Calculated properties

crystal  case  method  remark  reaction barrier from the adsorbed state [eV]  saddle-point energy relative to the isolated reactants [eV]
amorphous SiO2 with a surface F density of 4.1 nm⁻²  reaction MoCl5 → MoCl4* + Cl*, 1.45 nm² of surface per supercell  HSE06-D3(BJ)//r2SCAN+rVV10  r2SCAN+rVV10 missed its lab check on barriers; one patch of a glass that a learned potential made; the slab has a lower form  2.86  1.97